DFT results

Compound & Space group & Theory & Result \\
\hline
Pb2VTcO6 & #127 & r2SCAN & largest atomic magnetic moment 1.39 μB; volume magnetization μ_0M 0.00 T \\
(SOCl2)(PO2Cl3) & #1 & r2SCAN+D4 & E_f -0.90 eV atom⁻¹ \\
Cs2U3Ti2O13 & R-3m & r2SCAN+U & density 5.69 g cm⁻³; signed distance to the hull of all other phases (positive above) 53 meV per atom \\
KMn2RhO6 & #193 & r2SCAN & calculated E_g (direct) 2.03 eV \\